First-principles data

orthorhombic YHf2Zr (space group Pmm2) by PBEsol → a 3.246 Å, b 5.130 Å, c-axis lattice parameter 5.666 Å, density 9.453 g/cm³, nearest-neighbor distance averaged over all atoms 3.144 Å, shortest bond length from Hf to its first coordination sphere 3.119 Å
AlBNAs (space group P-6m2) by PET-MAD-S 1.6+D3(BJ) (machine-learned potential) → formation energy -0.3 eV/atom
monoclinic InGaS3 (space group Cm) by LDA → CBM effective mass 0.17 m0
cubic La2CoHfO6 (space group Fm-3m) by PBEsol (remark: not the ground state; doubtful: the run may have ended in a false, metastable or unconverged electronic or spin state) → magnetic moment per atom 0.3 μB/atom